{"compound": "Y4CoSe3", "space_group": "P2/c", "method": "r2SCAN meta-GGA", "E_f [eV per atom]": -1.6}
{"compound": "rhombohedral AlF3(01-12)/SiO2(001) [P41212] stack", "method": "r2SCAN+rVV10 with HSE06 band edges", "hole barrier from AlF3 into SiO2 [eV]": -1.87, "electron barrier from SiO2 into AlF3 [eV]": 1.32}
{"compound": "interface of KTaO3 with YInO3, coherently strained to (001)-oriented SrTiO3", "method": "a dielectric-dependent hybrid with spin–orbit coupling", "remark": "this method failed a lab check: barrier for electrons", "electron barrier from KTaO3 into YInO3 [eV]": 1.41}
{"compound": "Hf-terminated SrHfO3(101) covered by RuAl(110)", "method": "r2SCAN+rVV10", "interfacial distance [Å]": 2.05}